Simulation summary

We ran r2SCAN on the SrPd4Si (001) surface (Pnma) and found that its work function Φ is 3.39 eV.
We ran r2SCAN on the (114) surface of HfZn3Ga3 (P4/mmm) and found that its work function Φ is 4.41 eV.
When the (110) surface of Mo3Mn3B8 (Pmm2) is calculated with r2SCAN, the work function Φ is 4.73 eV.
When the (311) surface of C15 LaOs2 (Fd-3m) is calculated with r2SCAN, the work function Φ is 3.22 eV.
When the Mn3Sn (311) surface (Fm-3m) is calculated with r2SCAN, the work function Φ is 3.83 eV.
We ran r2SCAN on the TiNiPt6 (112) surface (P4/mmm) and found that its work function Φ is 5.26 eV.
When the Co2N (121) surface (Pnnm) is calculated with r2SCAN, the work function Φ is 4.52 eV.
We ran r2SCAN on the Ni3Si (30-31) surface (P63/mmc) (treated as non-magnetic) and found that its work function Φ is 4.86 eV.
We ran r2SCAN on the Hf4C3N (01-18) surface (R-3m) and found that its work function Φ is 3.24 eV.
We ran r2SCAN on the (010) surface of ScHf5N5 (C2/m) and found that its work function Φ is 2.66 eV.
We ran r2SCAN on the CrSi2-type NbGe2 (10-11) surface and found that its work function Φ is 4.56 eV.
We ran r2SCAN on the V5Te4 (20-1) surface (C2/m) and found that its work function Φ is 4.09 eV.